Simulation summary

We ran PBEsol on Sr2HfRuO6 [I4/m] and found that its formation enthalpy is -2.64 eV per atom.